hydroxylated monoclinic HfO2(-111) with 2.3 terminal OH and 2.3 bridging OH per nm², recoil ejection of Hf from the surface, kick along the outward normal to the Hf atom, which has 6 Hf-O bonds to the surface and lies 2.28 Å below the highest atom, 1.31 nm² cell at 0 K, one trajectory after a recoil of 22.24 eV, the departing fragment being the kicked atoms with any ligands that hung on them, less any that have broken away by r2SCAN molecular dynamics (remark: may be off, as the trajectory didn't conserve energy well) -> magnetic moment within the departing fragment's atomic spheres at 109.3 fs 0.00 Bohr magnetons, magnetic moment within the departing fragment's atomic spheres at 136.3 fs 0.00 Bohr magnetons, magnetic moment within the departing fragment's atomic spheres at 167.8 fs 0.00 Bohr magnetons, magnetic moment within the departing fragment's atomic spheres at 200.17 fs 0.00 Bohr magnetons, magnetic moment within the departing fragment's atomic spheres at 234.15 fs 0.00 Bohr magnetons, magnetic moment within the departing fragment's atomic spheres at 273.15 fs 0.00 Bohr magnetons